DFT results

When orthorhombic BaSrMgAsP(100) surface [Cmc21, No. 36] (outermost layer BaSrMgAsP, subsurface BaSrMgAsP, from the bulk band edges) is calculated with r2SCAN+rVV10, the E_vac − E_CBM is 2.5 eV. When cubic ScCo3C(110) surface [Pm-3m, No. 221] (outermost layer half a plane of Co, subsurface ScCoC) is calculated with r²SCAN, the direction-averaged surface stress (tensile positive) is 2.5 N/m. We ran r²SCAN on monoclinic aluminum vanadate(100) surface [C2/m, No. 12] (outermost layer O, subsurface V, from the bulk band edges) and found that its ionisation energy is 9.7 eV. We ran r²SCAN on monazite lanthanum phosphate(001) surface (outermost layer half a plane of O, subsurface La) and found that its height of occupied surface states above the valence-band maximum (VBM) is 0.54 eV and its direction-averaged surface stress (tensile positive) is 1.2 N/m. We ran HSE on F on N's site next to Fe on Ga's site in wurtzite GaN [P63mc] and found that its binding energy for Fermi level at the valence band maximum (positive means attraction) is 0.05 eV, its binding energy for Fermi level in the middle of the gap (positive means attraction) is 0.57 eV, its binding energy for Fermi level at the conduction band minimum (positive means attraction) is 0.70 eV and its binding energy for neutral pair from neutral constituents (positive means attraction) is 1.14 eV. We ran r2SCAN+rVV10 on orthorhombic SrAu2SiTe4(010) surface [I222, No. 23] (outermost layer AuTe2, subsurface SrSi) and found that its surface relaxation Δz of the outer Au atoms (relative to the slab center, outward positive) is 0.06 Å and its surface relaxation Δz of the outer Te atoms (relative to the slab center, outward positive) is 0.13 Å. We ran r²SCAN on rhombohedral SrCaF4(0001) surface [R-3m, No. 166] (outermost layer F, subsurface Ca, from the bulk band edges) and found that its ionisation energy is 8.4 eV. When rhombohedral In6MoO12(11-20) surface [R-3, No. 148] (outermost layer In, subsurface O, O, In and O, from the bulk band edges) is calculated with r²SCAN, the ionisation energy is 6.1 eV. We ran r²SCAN on the (11-20) surface of Cu3TeS3Cl [R3m] (ending in half a plane of S over Cu, from the bulk band edges) and found that its E_vac − E_CBM is 4.3 eV. When a H interstitial defect (H_{i}) in α-gallium germanium telluride is calculated with DD-RSH-CAM, the (+/-) transition level above the valence band is 0.32 eV and the (+/-) transition level below the conduction band is 0.67 eV. We ran r²SCAN on a random alloy of Cd0.9Mg0.1CN2 [R-3m] and found that its ⟨d_NN(Cd–N)⟩ is 2.37 Å and its ⟨d_NN(Mg–N)⟩ is 2.23 Å. When orthorhombic BaZn2As2(001) surface (outermost layer As, subsurface Zn, from the bulk band edges) is calculated with r²SCAN, the E_vac − E_CBM is 3.9 eV. We ran r2SCAN+rVV10 with HSE06 band edges on a H interstitial defect (H_{i}) in triclinic TaTe4I [P-1, No. 2] (under the most favorable growth conditions for the defect) (remark: further charges may be stable) and found that its E_f(q = +1, E_F = E_VBM) is 0.79 eV and its E_f(q = -1, E_F = E_VBM) is 1.96 eV. When Cl at the O position (ClO) in orthorhombic BaMgTe2O7 [Ama2, No. 40] (8c (0.01, 0.34, 0.81)) is calculated with r2SCAN with HSE06 band edges, the E_ZPL (hole capture, initial charge -1) is 2.41 eV, the Franck–Condon shift for hole capture at charge -1 is 0.97 eV, the average phonon energy ⟨ħω⟩ for hole trapping at a defect of charge -1 is 47 meV, the Huang–Rhys factor S (lower bound, hole capture, q = -1) is 20.6, the classical NMP hole-capture barrier (initial charge state -1) is 0.53 eV and the luminescence peak if a centre of charge -1 captures a hole radiatively is 1.43 eV. We ran r²SCAN on monoclinic MnNb3O6 [C2/m, No. 12] and found that its net spin moment is 0.0 Bohr magnetons per atom. When monoclinic CsOH·3H2O(100) surface [P21/c, No. 14] (outermost layer half a plane of H, subsurface half a plane of O, half a plane of H and 2 H, from the bulk band edges) is calculated with HSE, the ionisation energy is 7.6 eV. When W as a dilute alloying solute in orthorhombic scandium monogermanide [Cmcm, No. 63] is calculated with r²SCAN (remark: it replaces Sc), the ΔH_sol at saturation is 1.18 eV and the volume change is -11.1 Å³ per solute atom. When N at the O position (NO) in hexagonal gallium iodate [P63, No. 173] (6c (0.13, 0.55, 0.79)) is calculated with r2SCAN with HSE06 band edges (remark: further charges may be stable), the 300 K emission peak width (FWHM) for capture of a CBM electron by the 0 charge state is 0.63 eV. We ran r2SCAN with HSE06 band edges on C at the Sb position (CSb) in half-Heusler yttrium platinum antimonide and found that its (0/-) acceptor level above the valence band is 0.01 eV and its (0/-) acceptor level below the conduction band is 0.78 eV. We ran r2SCAN+rVV10 on the (001) surface of BiAlS3 [P21/c] (ending in Bi over S and S) and found that its surface energy γ is 0.4 J/m^2. When the (001) surface of Cu(IO3)2 [P21] (ending in I over O and O) is calculated with r²SCAN, the surface relaxation Δz of the outer I atoms (relative to the slab center, outward positive) is 0.57 Å. When a Zr-site vacancy (VZr) in tetragonal zirconium silicate [I41/amd, No. 141] is calculated with r2SCAN with HSE06 band edges, the number of unpaired electrons per defect of charge -2 is 0.00, the number of unpaired electrons per defect of charge -3 is 1 and the number of unpaired electrons per defect of charge -4 is 0.00. We ran r2SCAN+U+rVV10 on monoclinic CdCoCl4 [C2/m, No. 12] and found that its exfoliation energy is 12.5 meV Å⁻², its exfoliation energy per atom is 50 meV/atom, its exfoliation energy from a more stable stacking is 12.8 meV Å⁻² and its monolayer ionization potential is 7.95 eV. When Fe at the Hf position (FeHf) in tetragonal Hf2ON2 [I4/mmm, No. 139] is calculated with r2SCAN with HSE06 band edges, the 300 K emission peak width (FWHM) for capture of a CBM electron by the 0 charge state is 0.60 eV.